Calculated properties

YIr2Si2 (space group I4/mmm) was studied in GGA-PBE, where its near-Fermi-level density of states (DOS, window half-width ≈ 0.2 eV) equals 0.340 states/eV per atom. B11 AgTi (space group P4/nmm, No. 129) was studied in GGA-PBE, where its near-Fermi-level density of states (DOS, window half-width ≈ 0.2 eV) equals 0.481 states/eV per atom and its mean carrier speed at the Fermi energy equals 3.939 10⁵ m/s. Within GGA-PBE, rock-salt ScSe (+0.75% axial strain in the [110] direction) is found to have a near-Fermi-level density of states (DOS, window half-width ≈ 0.2 eV) of 0.643 states/eV per atom, a mean carrier speed at the Fermi energy of 6.228 10⁵ m/s, an intraband plasma frequency ωp (isotropic average) of 5.802 eV, a bulk resistivity × MFP, directional mean of 9.706 10⁻¹⁶ Ω m², an energy relative to the unstrained structure of 0.255 meV atom⁻¹ and a σ (uniaxial, tension positive) of 0.557 GPa. VWC (space group I-4m2, No. 119) was studied in WC, where its near-Fermi-level density of states (DOS, window half-width ≈ 0.2 eV) equals 0.658 states/eV per atom.